[r²SCAN] La3Sn [I4/mmm, No. 139]: shortest La–La bond length = 3.51 angstrom, La–Sn nearest-neighbor distance = 3.51 angstrom
[r²SCAN] Zr2Ti [Cmcm, No. 63]: Zr–Ti nearest-neighbor distance = 2.99 angstrom